First-principles data

At the r²SCAN+rVV10 level, Cu$_{2}$Ga$_{2}$Te$_{3}$S (C2, #5) shows a calculated smallest same-k valence-to-conduction gap with SOC of 0.72 eV.
At the r²SCAN level, calcium pyrotantalate (Ca$_{2}$Ta$_{2}$O$_{7}$) (C2/m, #12) shows a calculated smallest same-k valence-to-conduction gap with SOC of 5.24 eV.
According to r²SCAN, Pb$_{2}$OF$_{2}$ (P4$_{2}$/nmc, #137) has a calculated smallest same-k valence-to-conduction gap with SOC of 3.30 eV.
According to r²SCAN+rVV10, MgAl$_{2}$Te$_{3}$Se (P1, #1) has a calculated smallest same-k valence-to-conduction gap with SOC of 2.37 eV.